{"formula": "In in place of Ga at the 180° domain wall on (21-30) in wurtzite GaN", "case": "an IDB* with a kink every 2½ cells, whose step moves those kinks, charge 0, one defect per 87 Å² of wall", "xc": "r²SCAN+rVV10", "min. In bond length (most stable DW site) [Å]": 2.10, "QB(In), lowest-energy site at the wall [e]": 1.58, "shortest In bond length in the preferred domain [Å]": 2.10, "AIM charge of In (Bader partitioning) in the domain of lowest energy [e]": 1.58}